## La₂Pt₃AuSi₄ [P-4m2]
r2SCAN results
electrons per atom (filled shells, Au 5d): 9.5
band centre from the Fermi level (filled shells, Au 5d): -5.50 eV
electrons per atom (filled shells, Si 3p): 2.9
band centre from the Fermi level (filled shells, Si 3p): -3.81 eV

## ZnGaAlTe₄ [I-4]
r2SCAN shifted to the HSE06 gap+SOC results
calculated onset above band gap: 0.67 eV
onset of direct absorption at 10 per μm: 2.68 eV
direct absorption at 589 nm: 0.00 per μm
efficiency of an ideal solar cell 0.5 μm thick by direct absorption: 10.8 %

## AsPO5 [C2/c]
r2SCAN results
electron density of states mass: 0.80 m_e
effective density of conduction states at 300 K: 1.8e+19 per cm³
distance to the next conduction band: 2.18 eV
hole mass: 3.8 m_e
hole density of states mass: 4.7 m_e
effective density of valence states at 300 K: 2.6e+20 per cm³

## Zr₄AgIn [Cmmm]
r2SCAN results
reflectance (450 nm): 58 %
reflectance (550 nm): 54 %
reflectance (633 nm): 55 %
reflectance (650 nm): 55 %

## Y₃CuGe₃ [C2/m]
r2SCAN results
electrons per atom (filled shells, Ge 4p): 3.1
band centre from the Fermi level (filled shells, Ge 4p): -2.81 eV

## SrCa5Pd6 [Immm]
r2SCAN results
bulk modulus: 58 GPa

## BaPr₂In₂O₇ [P4₂/mnm]
r2SCAN results
mean electron mass: 0.38 m_e

## Ba2SbO5 [Pnma]
HSE06 results
calculated band gap: 0.2 eV

## CaYNb₂O₇ [Imma]
r2SCAN shifted to the HSE06 gap results
refractive index at 589 nm (along a): 2.15
refractive index at 589 nm (along b): 2.06
refractive index at 589 nm (along c): 2.11

## KVAsI6 [P312]
HSE06 results
sizes of the largest moments within atomic spheres (V): 2.67 μB

## Mg2CoF6 [R3]
r2SCAN+U results
net moment: 0.3 μB/atom

## TiV₅W₂ [I4/mmm]
r2SCAN results
states at Fermi level with spin-orbit coupling: 1.16 per eV per atom
cohesive energy with spin-orbit coupling: 5.38 eV/atom